In2GaAlS6 (indium gallium aluminum sulfide) (No. 187), external pressure of 2 GPa
functional: LAK
computed energy gap: 1.3 eV

PtCu6Al intermetallic (No. 166)
functional: SevenNet-l3i5 (machine-learned potential)
elastic constant C11: 224.9 GPa
elastic constant C12: 127.0 GPa
elastic constant C13: 83.27 GPa
elastic constant C33: 233.8 GPa
elastic constant C44: 20.62 GPa

GaP (gallium phosphide) (No. 166)
functional: GW (G0W0@PBE)
computed energy gap: 1.3 eV
experimental value: GaP (phase not stated): band gap 2.24 eV (indirect, approximate)

Mg2HfGeO6 (No. 146)
functional: LDA
computed energy gap: 4.2 eV

GaAlAsSb (No. 160)
functional: LDA
bulk modulus B: 64 GPa

La3MnBr3 (lanthanum manganese bromide) (No. 221), spin-paired calculation
functional: PBEsol
V/N: 30 Å³ per atom

As2O5 (No. 65)
functional: MACE-MPA-0 (machine-learned potential)
E_form: -1.0 eV atom⁻¹
experimental value: As2O5 (P212121): formation enthalpy -217.9 kcal/mol (291 K)

Zr3ScN (Cmcm)
functional: PET-OMat-S (machine-learned potential)
shear modulus (VRH average): 52.08 GPa
VRH Young's modulus: 132.9 GPa
Poisson's ratio (Hill): 0.276
polycrystalline longitudinal sound velocity: 5.424 km/s
polycrystalline shear wave velocity: 3.018 km/s
Debye temperature from elastic constants: 372.9 K

CsLiZnF4 (P4/mmm), at 4 GPa
functional: PBE+D3
computed energy gap: 4.2 eV

orthorhombic ZnGeN2 (Pna21), -1.2% biaxial strain in the (010) plane
functional: HSE06@PBE
computed direct band gap: 3.106 eV
experimental value: unstrained ZnGeN2 (Pna21): band gap 3.4 eV (photoluminescence)

InAl3P2As2 (No. 160)
functional: PBEsol
unit cell dimension a: 4.015 Å
c: 78.61 Å
crystal density: 3.699 g cm⁻³
average nearest-neighbor distance: 2.416 Å
d_min(In–first shell): 2.500 Å
longest In bond length in the first coordination shell: 2.626 Å

CdAl2O4 (cadmium aluminum oxide) (No. 82), external pressure of 4 GPa
functional: PBE0@PBE
computed energy gap: 5.3 eV